Calculated properties

When a Pt_i center in 4H-SiC (4H polytype, neutral, 1e20 defects/cm³, averaged over directions) is calculated with r²SCAN + T-matrix and Boltzmann transport (remark: this method missed its lab check), the reduction of the lattice thermal conductivity at 300 K is 78 % and the added thermal resistivity at 300 K is 8.2 m K/kW.